First-principles data

TASK predicts that GeS2 (I-42d) (on the lattice of SiS2) has a calculated lowest direct bandgap of 3.228 eV.
HSE06 gives trigonal Al₂NP (P3m1) a calculated lowest direct bandgap of 0.236 eV.